Calculated properties

Calculations on Tl2CaSe2O8 [R-3m] with DFT-PBEsol (remark: doubtful: two programs disagree under PBEsol) yield an electron band mass of 0.64 m₀.

Calculations on Rb2SiAsP [Ima2] (cell parameters taken from K2SiAsP) with LAK yield a computed energy band gap of 1.62 eV.

With rSCAN, we obtain for Sr2Au3AlPb4 [P-4m2] a density of electronic states g(E) within roughly 0.2 eV on either side of the Fermi level of 0.367 states/eV per atom.

With DFT-PBEsol, we obtain for MoTi4 [R-3m] a density of electronic states g(E) within roughly 0.2 eV on either side of the Fermi level of 1.168 states/eV per atom, a modulus of rigidity (Hill average) of 43.49 GPa, an aggregate Young's modulus Y (VRH) of 117.9 GPa, an elastic constant C11 of 198.4 GPa, an elastic constant C12 of 103.6 GPa and an elastic constant C13 of 99.22 GPa.